DFT results

Ta8CoPd3 [P4/mmm] / PBEsol / density: 15.66 g/cm³ / mean distance to the nearest neighbour: 2.760 Å / lattice constant a: 2.804 Å / lattice constant c: 24.63 Å / mean distance from the Ta site to its first shell of neighbours: 2.992 Å
HfSn3O8 [C2/m] / r2SCAN / density: 7.496 g/cm³ / mean distance to the nearest neighbour: 2.062 Å / lattice constant a: 9.562 Å / lattice constant b: 6.421 Å / lattice constant c: 4.781 Å / β of the conventional cell: 90.16 °